[AM05] triclinic AgNa3Ge2S6 (P1, No. 1) (remark: doubtful: it includes the strain energy of another functional's geometry): E_mix (ref. Ag2GeS3 and Na2GeS3, both Cmc21) = 11.59 meV/atom
[AM05] triclinic Ag3NaGe2S6 (P1, No. 1) (remark: doubtful: it includes the strain energy of another functional's geometry): E_mix (ref. Ag2GeS3 and Na2GeS3, both Cmc21) = 6.157 meV/atom